{"formula": "Fe2Rh5AuAl4", "sg": "I4/mmm", "xc": "DFT-PBEsol", "V/N [Å3/atom]": 13.5}